First-principles data

According to r2SCAN-L, ZrAu3Al2 [P63/mmc] has a DOS within ~0.4 eV of EF of 0.430 states/eV per atom.